DFT results

- InGaZnO4 in a low-density amorphous state at 5.24 g/cm³, O atom (bonded to 2 In and 1 Zn; 3.77 Å from the defect) at interstitial H (charge -1; as H on metal; nearest metals In at 1.8 Å, In at 2.8 Å, Ga at 3.0 Å, Zn at 3.2 Å and In at 3.3 Å): r²SCAN (remark: such values missed their lab check; a learned potential made the glass; usually not the lowest form at this charge; includes a lasting rearrangement of the glass) nuclear quadrupole coupling constant C_Q of ¹⁷O -4.27 MHz, ηQ 0.71